Computed values

monoclinic HfO2 in No. 14, laterally constrained uniaxial deformation normal to (100), baddeleyite structure, a < b < c, monoclinic angle β = 100° / DFT-r2SCAN (remark: past the peak, where the crystal may have given way; past the first instability in r2SCAN) / strain energy (at 12.8% tensile strain): 181.3 meV/atom